Computed values

* Zr4Mo4CN7 in Pm, neutral N interstitial, 32-atom cell, from the pure elements: DFT-HSE06 (remark: doubtful: it includes the strain energy of another functional's geometry) formation energy E<sub>f</sub> 0.30 eV
* Cr<sub>2</sub>TaNbC<sub>4</sub>(11-20) slab in R-3m, No. 166, 6.1 Å slab: DFT-HSE06 (remark: doubtful: it includes the strain energy of another functional's geometry) surface energy 3.43 J m⁻²
* Hf<sub>4</sub>TiC<sub>5</sub>(100) slab in I4/m, No. 87, 10.8 Å slab: DFT-PBEsol WF 3.82 eV
* BaSrCuGe(11-20) slab in R3m, No. 160, 10.8 Å slab: optB88-vdW D(E) averaged from about 0.2 eV below to about 0.2 eV above E<sub>F</sub> 0.673 states/eV per atom